r2SCAN-D4//ωB97X-D3(BJ) run on gaseous SiHEt, name: ethylhydridosilicon (remark: not checked against measurements) finished: vertical ionization potential = 8.25 eV, ionization energy (adiabatic) = 7.79 eV, first VDE of the corresponding monoanion = 1.09 eV